Computed values

compound	case	functional	result
the first transition state in the aqueous oxidation of the Si-Si bond of SiH(OH)-SiH2 in the ring SiH(OH)(SiH2)3 (a cluster model of amorphous silicon) by H2O2	3 further explicit waters, etchant at 1 mol/L, multistep oxidation; at this point: Si-O forms and H transfer	B3LYP-D4/C-PCM	internuclear distance of the scissile Si–Si bond to the leaving group 2.381 Å; imag. freq. (abs. value) 511 1/cm; incipient Si–O bond length 1.964 Å; ∠(forming bond, bond to LG) 89 deg
first transition state in the aqueous oxidation of the Si-Si bond of SiH2-Si on an edge of a ten-atom cage cut from silicon and capped with H, as on a (100) face (a cluster model of silicon) by ClO⁻	3 further explicit waters, etchant at 1 mol/L, multistep oxidation; at this point: Si-O forms	B3LYP-D4/C-PCM	internuclear distance of the scissile Si–Si bond to the leaving group 2.417 Å; imag. freq. (abs. value) 88 1/cm; incipient Si–O bond length 2.256 Å; ∠(forming bond, bond to LG) 176 deg
intermediate in aqueous H2O2 oxidation of the Si-Si bond of SiH2(SiH3)-SiH3, a silicon cluster model	6 further explicit waters, etchant at 1 mol/L, multistep oxidation; at this point: with the bond whole	B3LYP-D4/C-PCM	internuclear distance of the scissile Si–Si bond to the leaving group 2.360 Å
fourth transition state in the aqueous cleavage of the Si-Si bond of SiF2-Si on an edge of a ten-atom cage cut from silicon and capped with H, as on a (100) face (a cluster model of silicon) by acid hydrolysis with H3O⁺	3 further explicit waters, etchant at 1 mol/L, associative path; at this point: H transfer	B3LYP-D4/C-PCM	internuclear distance of the scissile Si–Si bond to the leaving group 4.447 Å; imag. freq. (abs. value) 280 1/cm
second saddle point on the aqueous HF2⁻ cleavage path of the Si-Si bond of Si(SiH3)F2-SiH3 (cluster model of silicon)	2 further explicit waters, etchant at 1 mol/L, associative path; at this point: Si-Si breaks	B3LYP-D4/C-PCM	internuclear distance of the scissile Si–Si bond to the leaving group 3.195 Å; imag. freq. (abs. value) 68 1/cm